Calculated properties

Pd_1 on bare monoclinic ZrO₂(-111); r2SCAN+rVV10; distance to the closest O atom at the transition state for the easiest surface hop 2.36 Å; elevation above the unadsorbed surface's outermost atom at the activated state of the easiest hop 0.96 Å; Bader charge at the transition state for the most favourable hop 0.12 e; absolute Hirshfeld spin moment of the adatom at the saddle point of the easiest hop 0.00 μB
Ag_1 on bare monoclinic HfO₂(-111); r2SCAN+rVV10; distance to the closest O atom at the energetically most favorable site 2.28 Å; adatom height at the lowest-energy site, relative to the outermost atom of the clean surface 1.15 Å; Bader charge in the ground-state adsorption site 0.05 e; abs(μ_spin) on the adatom (Hirshfeld, lowest site) 0.61 μB
isolated Ni adatom on the bare MgO(100) surface; r2SCAN+rVV10; distance to the closest O atom at the energetically most favorable site 1.78 Å; adatom height at the lowest-energy site, relative to the outermost atom of the clean surface 1.81 Å; Bader charge in the ground-state adsorption site -0.19 e; abs(μ_spin) on the adatom (Hirshfeld, lowest site) 0.01 μB